{"formula": "AgMnTiS4", "sg": "Imma", "case": "Cu substituting for Ag, 1 in 4", "xc": "vdW-DF2", "electronic DOS in a window of about ±0.4 eV centered on the Fermi energy [states/eV per atom]": 0.599, "net spin magnetisation per cell [μB]": 0.005, "largest on-site spin moment [μB]": 2.597}
{"formula": "V4 W5", "sg": "C2/m", "xc": "PBEsol", "electronic DOS in a window of about ±0.2 eV centered on the Fermi energy [states/eV per atom]": 0.666}
{"formula": "Au3 Ba1 Ge1", "sg": "P4/nmm", "xc": "PET-MAD-S 1.6 (machine-learned potential)", "bulk modulus B [GPa]": 67}
{"formula": "Ba1 Ca2 Mg1", "sg": "P4mm", "case": "(110) facet, 11.6 Å thick layer", "xc": "optPBE-vdW", "vacuum work function [eV]": 2.8}